DFT results

[r2SCAN] MoZr3N4 [P-6m2]: B0 = 273 GPa
[PBEsol] AlB2-type YB2 [P6/mmm]: B0 = 173 GPa
[PBEsol] wurtzite MgS: B0 = 58 GPa; vs experiment: MgS (Fm-3m): bulk modulus 78.9 GPa
[PET-OMat-S (machine-learned potential)] InB3P4 [P-4m2]: B0 = 116 GPa
[PET-OMAD-S (machine-learned potential)] MgZnSn [F-43m]: B0 = 55 GPa
[PET-OMAD-S (machine-learned potential)] Ca3MgGe2 [Pn-3m]: B0 = 37 GPa
[PBEsol] pyrite-type FeTe2 [Pa-3]: B0 = 115 GPa
[PBEsol] zinc blende Sn0.5Ge0.5: B0 = 53 GPa
[PBEsol] scheelite-type NaO4I: B0 = 31 GPa
[PET-OMat-S (machine-learned potential)] Al3PN2 [Cmc21]: B0 = 142 GPa
[SevenNet-0 (machine-learned potential)] TaMoC2 [P-3m1]: B0 = 303 GPa
[PET-OMAD-S (machine-learned potential)] RbAg3Br4 [Pm-3m]: B0 = 34 GPa